DFT results

With ωB97M-V//r²SCAN+rVV10, we obtain for the reaction O-H* + SiH3(NSi2H6) → O-SiH3* + disilazane (first ligand exchange) on low-cristobalite SiO2(101) with 4.9 single silanol groups per square nanometre (1.63 nm² cell) (remark: not checked against measurements) an adsorption energy before reaction (negative if bound) of -0.53 eV, a reaction energy (from the separated reactants to the separated products) of -0.50 eV, a reaction energy (from the separated reactants to the adsorbed products, before desorption) of -0.98 eV and a desorption energy of the gaseous product of 0.48 eV.
Calculations on the reaction H2O(g) → OH* + H* (dissociative adsorption) at the two atoms of the upper terrace's last dimer (bare Si and bare Si) on otherwise H-terminated Si(001)-(2×1) with rebonded SB steps (4.73 nm² cell) with HSE06-D3(BJ)//r²SCAN+rVV10 with a CCSD(T) cluster correction (remark: not checked against measurements) yield an adsorption energy before reaction (negative if bound) of -0.49 eV and a reaction energy (from the separated reactants to the product) of -2.56 eV.